1. cubic NaNbO3: HSE06 hybrid DFT calculated band gap 2.8 eV [observed: band gap = 3.29 eV (cubic perovskite)]
2. HfSiC2 in R3m: DFT (PBE) calculated band gap 1.2 eV
3. 1T-SnS2, (0001)-plane biaxial strain: -1.2%: revPBE+D3(BJ) calculated band gap 1.0 eV [observed: SnS2 (P-3m1): band gap = 2.22 eV (single crystal, n-type, grown by chlorine vapor transport)]
4. Mg2GeSiN4 in Pc: DFT-LDA calculated band gap 3.2 eV
5. GeO2 in P3121, at 6 GPa: PW91 calculated band gap 3.2 eV [observed: GeO2 (rutile, P42/mnm) at ambient pressure: band gap = 4.6 eV]
6. TiSiO4 in C2, -1% biaxial strain in the (001) plane: DFT (PBE) calculated band gap 4.0 eV
7. HgF in I4/mmm: HSE06@PBE calculated band gap 1.6 eV
8. AlSe, sheet, +1.5% uniaxial strain along a shortest lattice vector: HSE06@PBE calculated band gap 2.2 eV
9. AlBN2 in Amm2: HSE06@PBE calculated band gap 3.9 eV
10. Pb3SnTi2O9 in P4/mmm: HSE06 hybrid DFT calculated band gap 3.0 eV
11. TiSnSe4 in P3m1, (0001)-plane biaxial strain: -1%: PBE+D3(BJ) calculated band gap 0.0 eV
12. PbCdSe2 in P3m1: WC calculated band gap 0.9 eV